In2Al4PSb5 (space group P1), neutral In-on-Al antisite (site 4 of 4), 24-atom cell | LDA | calculated largest gap near E_F 0.263 eV | calculated energy separation between the highest filled and lowest empty states 0.263 eV
YAgS₂ (space group P3m1, No. 156), Cd incorporated on the Ag sublattice (CdAg), sublattice concentration 1/9 | LDA | calculated largest gap near E_F 1.813 eV | calculated energy separation between the highest filled and lowest empty states 0.000 eV